volume diffusion of platinum in iridium by PBEsol (remark: the same calculation in r2SCAN missed its lab check) => activation energy including any defect formation 4.53 eV
diffusion of Ti along the Ir(111)–α-quartz SiO2(0001) coincidence boundary, SiO2 being O-terminated, 13:4 coincidence cell, rotation angle 13.9°, SiO2 strained by -0.4% and -0.4% by r2SCAN (remark: this method missed its lab check; an idealized interface) => activation energy including any defect formation (along [-101]) 2.15 eV, activation energy including any defect formation (along [1-21]) 2.15 eV, activation energy in the easiest direction minus the bulk's -2.28 eV, activation energy in the easiest direction minus the bulk's, plus the segregation energy -5.21 eV
O diffusion along the coincidence interface of Rh(111) with TiN(001), matched at 16:11 surface cells, rotated by 4.3°, TiN strained by 2.4% and -0.8% by PBEsol (remark: the same calculation in r2SCAN missed its lab check; an idealized interface) => activation energy including any defect formation (along [-101]) 1.55 eV, activation energy including any defect formation (along [1-21]) 1.55 eV, activation energy in the easiest direction minus the bulk's 0.07 eV, activation energy in the easiest direction minus the bulk's, plus the segregation energy -2.02 eV
Mn diffusion along the [1-100] symmetric tilt boundary with a (11-24) boundary plane in hcp Ru by r2SCAN (remark: this method missed its lab check) => activation energy including any defect formation (along [1-100]) 2.71 eV, activation energy including any defect formation (along [22-4-3]) 2.51 eV, activation energy in the easiest direction minus the bulk's -2.47 eV, activation energy in the easiest direction minus the bulk's, plus the segregation energy -2.86 eV